Formula, System, Method, Remark, Result
a-InGaZnO4 (cooling rate 270 K/ps), "O atom (bonded to 2 In, 1 Ga and 1 Zn; 2.63 Å from the defect) at an O vacancy holding two H (charge +2; as one H on metal and a hydroxyl; the missing O was bonded to 2 In, 1 Ga and 1 Zn; nearest metals Ga at 1.7 Å, Zn at 2.2 Å, In at 2.3 Å, In at 2.3 Å and In at 3.7 Å)", r²SCAN, such values missed their lab check; a learned potential made the glass, quadrupole coupling C_Q of ¹⁷O 0.79 MHz; field-gradient asymmetry η 0.43
non-crystalline In–Ga–Zn oxide with [In]:[Ga]:[Zn] = 1:3:2, "O atom (bonded to 2 Ga and 1 Zn at 1.82 to 1.97 Å) (the lower in coupling of 2 such), defect-free, quenched sample 5", LAK on r²SCAN geometries, such values missed their lab check; a learned potential made the glass, quadrupole coupling C_Q of ¹⁷O 3.91 MHz
non-crystalline In–Ga–Zn oxide with [In]:[Ga]:[Zn] = 2:2:1, "O atom (bonded to 3 In and 1 Ga; to 1 In, 1 Ga and 1 Zn without the defect; 2.49 Å from the defect) at interstitial H (charge -1; as H on metal; nearest metals Ga at 1.8 Å, Zn at 1.9 Å, In at 2.0 Å, Ga at 3.3 Å and Zn at 3.7 Å)", HSE06 on r²SCAN geometries, such values missed their lab check; a learned potential made the glass; usually not the lowest form at this charge, quadrupole coupling C_Q of ¹⁷O -3.07 MHz
non-crystalline In–Ga–Zn oxide with [In]:[Ga]:[Zn] = 1:3:6, "O atom (bonded to 1 Ga and 3 Zn at 1.88 to 2.17 Å), defect-free, quenched sample 4", r²SCAN with semicore states, such values missed their lab check; a learned potential made the glass, quadrupole coupling C_Q of ¹⁷O 3.45 MHz
amorphous In-Ga-Zn oxide (In:Ga:Zn = 4:1:1), "O atom (bonded to 3 In and 1 Zn; 3.94 Å from the defect) at an O vacancy holding two H (charge 0; as two H on metals; the missing O was bonded to 4 In; nearest metals In at 2.2 Å, In at 2.2 Å, In at 2.2 Å, In at 2.3 Å and In at 3.7 Å)", LAK on r²SCAN geometries, such values missed their lab check; a learned potential made the glass; includes a lasting rearrangement of the glass, quadrupole coupling C_Q of ¹⁷O -2.41 MHz
amorphous Ga-Zn oxide (Ga:Zn = 5:1), "O atom (bonded to 3 Ga; 3.16 Å from the defect) at an O vacancy holding one H (charge -1; as H on metal; the missing O was bonded to 2 Ga and 1 Zn; nearest metals Ga at 1.2 Å, Ga at 1.8 Å, Zn at 2.5 Å, Ga at 3.3 Å and Ga at 3.3 Å)", HSE06 on r²SCAN geometries, "such values missed their lab check; a learned potential made the glass; metals trap two of the electrons, and in HSE06 such forms are almost never as stable as charge +1", quadrupole coupling C_Q of ¹⁷O 3.64 MHz
amorphous gallium-zinc oxide (2:1 Ga:Zn), "O atom (bonded to 2 Ga and 2 Zn at 1.89 to 2.07 Å), defect-free, quenched sample 1", r²SCAN, such values missed their lab check; a learned potential made the glass, quadrupole coupling C_Q of ¹⁷O 3.33 MHz; field-gradient asymmetry η 0.46
amorphous indium-zinc oxide (1:3 In:Zn), "O atom (bonded to 1 In and 3 Zn at 1.92 to 2.24 Å), defect-free, quenched sample 3", r²SCAN with semicore states, such values missed their lab check; a learned potential made the glass, quadrupole coupling C_Q of ¹⁷O 2.59 MHz
non-crystalline In–Ga–Zn oxide with [In]:[Ga]:[Zn] = 4:2:3, "O atom (bonded to 2 In and 2 Zn; 2.79 Å from the defect) at an O vacancy (charge 0; the missing O was bonded to 2 In and 2 Zn; nearest metals In at 1.7 Å, In at 2.2 Å, Zn at 2.2 Å, Zn at 2.6 Å and In at 3.4 Å)", r²SCAN, such values missed their lab check; a learned potential made the glass, quadrupole coupling C_Q of ¹⁷O 3.16 MHz; field-gradient asymmetry η 0.25
non-crystalline In–Ga–Zn oxide with [In]:[Ga]:[Zn] = 1:1:2, "O atom (bonded to 2 Ga and 1 Zn; 3.72 Å from the defect) (the lower in coupling of 2 such) at interstitial H (charge +1; as a hydroxyl; nearest metals Zn at 2.4 Å, Zn at 2.6 Å, Zn at 2.9 Å, In at 2.9 Å and In at 3.4 Å)", r²SCAN, such values missed their lab check; a learned potential made the glass, quadrupole coupling C_Q of ¹⁷O 4.04 MHz; field-gradient asymmetry η 0.27
amorphous In-Ga-Zn oxide (In:Ga:Zn = 1:2:1), "O atom (neighbours Ga at 1.87 Å (which has 5 O), Zn at 1.92 Å (4 O), In at 2.04 Å (5 O); 2.71 Å from the defect) at an O vacancy (charge 0; the missing O was bonded to 1 In and 2 Ga; nearest metals In at 1.6 Å, Ga at 1.7 Å, Ga at 2.1 Å, Ga at 3.5 Å and Ga at 3.7 Å)", LAK on r²SCAN geometries, such values missed their lab check; a learned potential made the glass, quadrupole coupling C_Q of ¹⁷O 4.90 MHz; field-gradient asymmetry η 0.63
Ga2O3 (amorphous), "O atom (bonded to 3 Ga; 3.95 Å from the defect) at interstitial H (charge -1; as a hydroxyl; nearest metals Ga at 2.4 Å, Ga at 2.7 Å, Ga at 3.6 Å, Ga at 3.7 Å and Ga at 3.7 Å)", LAK on r²SCAN geometries, "such values missed their lab check; a learned potential made the glass; metals trap two of the electrons, and in HSE06 such forms are almost never as stable as charge +1", quadrupole coupling C_Q of ¹⁷O 5.45 MHz
amorphous indium-zinc oxide (1:2 In:Zn), "O atom (bonded to 3 In and 2 Zn; 3.43 Å from the defect) at an O vacancy (charge 0; the missing O was bonded to 2 In and 2 Zn; nearest metals In at 1.5 Å, Zn at 1.9 Å, In at 2.6 Å, Zn at 3.0 Å and Zn at 3.0 Å)", r²SCAN, such values missed their lab check; a learned potential made the glass, quadrupole coupling C_Q of ¹⁷O -1.51 MHz; field-gradient asymmetry η 0.48
non-crystalline In–Ga–Zn oxide with [In]:[Ga]:[Zn] = 10:1:1, "O atom (bonded to 3 In and 1 Ga at 1.99 to 2.24 Å), defect-free, quenched sample 3", r²SCAN with semicore states, such values missed their lab check; a learned potential made the glass, quadrupole coupling C_Q of ¹⁷O 1.79 MHz
amorphous Ga-Zn oxide (Ga:Zn = 1:2), "O atom (bonded to 1 Ga and 3 Zn; 3.42 Å from the defect) at interstitial H (charge +1; as a hydroxyl; nearest metals Zn at 2.3 Å, Zn at 2.4 Å, Ga at 2.5 Å, Zn at 2.5 Å and Zn at 2.6 Å)", HSE06 on r²SCAN geometries, "such values missed their lab check; a learned potential made the glass; the sign means little, as η is near 1", quadrupole coupling C_Q of ¹⁷O -2.19 MHz
amorphous In-Ga-Zn oxide (In:Ga:Zn = 1:1:4), "O atom (bonded to 1 In, 1 Ga and 1 Zn; 2.95 Å from the defect) at interstitial H (charge -1; as H on metal; nearest metals In at 1.8 Å, In at 2.0 Å, Zn at 3.0 Å, Zn at 3.0 Å and Zn at 3.2 Å)", r²SCAN, such values missed their lab check; a learned potential made the glass; usually not the lowest form at this charge; includes a lasting rearrangement of the glass, quadrupole coupling C_Q of ¹⁷O 5.08 MHz; field-gradient asymmetry η 0.46
In2O3 (amorphous), "O atom (bonded to 3 In; 3.03 Å from the defect) (the higher in coupling of 2 such) at an O vacancy (charge 0; the missing O was bonded to 4 In; nearest metals In at 1.6 Å, In at 1.8 Å, In at 2.2 Å, In at 2.5 Å and In at 3.6 Å)", LAK on r²SCAN geometries, such values missed their lab check; a learned potential made the glass, quadrupole coupling C_Q of ¹⁷O 3.48 MHz
amorphous In-Ga-Zn oxide (In:Ga:Zn = 5:1:6), "O atom (bonded to 3 In and 1 Zn at 2.00 to 2.24 Å), defect-free, quenched sample 1", HSE06 on r²SCAN geometries, such values missed their lab check; a learned potential made the glass, quadrupole coupling C_Q of ¹⁷O -2.23 MHz
amorphous indium-gallium oxide (3:1 In:Ga), "O atom (bonded to 4 In; 3.48 Å from the defect) at interstitial H (charge -1; as H on metal; nearest metals In at 1.8 Å, In at 2.0 Å, Ga at 3.3 Å, Ga at 3.4 Å and Ga at 3.5 Å)", HSE06 on r²SCAN geometries, such values missed their lab check; a learned potential made the glass; usually not the lowest form at this charge; includes a lasting rearrangement of the glass, quadrupole coupling C_Q of ¹⁷O 2.53 MHz